With TASK, we obtain for TlAlF6 (R-3) a conduction-band effective mass of 0.99 m_e.
Calculations on C$_{16}$H$_{4}$Cl$_{4}$N$_{4}$ (P$\bar{1}$) (under biaxial strain of -0.5% in the (010) plane) with r2SCAN+D3(BJ) yield a conduction-band effective mass of 3.87 m_e.
Calculations on O$_{4}$PbPt (I4$_{1}$md) with TM yield a conduction-band effective mass of 0.33 m_e.
With MS0, we obtain for C$_{4}$H$_{10}$F$_{4}$GeS$_{2}$ (P2$_{1}$/c) (pressure: 1.5 GPa) (remark: doubtful) a conduction-band effective mass of 3.42 m_e.
With mBJ, we obtain for TiSiC2 (P63mc) (+0.75% uniaxial strain along [11-20]) a conduction-band effective mass of 0.83 m_e.
Calculations on Sn2SiGeO8 (I-4m2) with hybrid DFT (HSE06) yield a conduction-band effective mass of 0.26 m_e.
Calculations on Ga$_{2}$SeTe$_{2}$ (Imm2) (ε_[100] = +2.25%, uniaxial) with DFT (r2SCAN) yield a conduction-band effective mass of 0.16 m_e.
With DFT-PBEsol, we obtain for BaSnF6 (Fm-3m) (-1.6% biaxial strain in the (111) plane) a conduction-band effective mass of 0.72 m_e.
Calculations on C$_{4}$H$_{11}$NO$_{2}$ (P2$_{1}$/c) (pressure: 1.5 GPa) with r2SCAN-L yield a conduction-band effective mass of 1.15 m_e.
Calculations on NiInF$_{3}$ (Pm$\bar{3}$m) with DFT-PBEsol yield a conduction-band effective mass of 1.14 m_e.
With HSE06+D3, we obtain for C$_{18}$H$_{12}$ (C2/c) (pressure: 2 GPa) a conduction-band effective mass of 0.99 m_e.
With DFT-PBEsol, we obtain for TiHfSr$_{3}$O$_{7}$ (I4mm) a conduction-band effective mass of 0.65 m_e.
Calculations on C6H23N3NiO7Te (P-1) with r2SCAN+rVV10 yield a conduction-band effective mass of 2.46 m_e.
With hybrid DFT (HSE06), we obtain for PtLa$_{4}$O$_{8}$ (Cmmm) (pressure: 3 GPa) a conduction-band effective mass of 0.51 m_e.
With DFT (r2SCAN), we obtain for C$_{14}$H$_{4}$S$_{12}$ (P$\bar{1}$) (under biaxial strain of -1% in the (001) plane) a conduction-band effective mass of 2.44 m_e.
With DFT (r2SCAN), we obtain for NaGaCr2O8 (C2/m) (+3.6% biaxial strain in the (100) plane) a conduction-band effective mass of 2.42 m_e.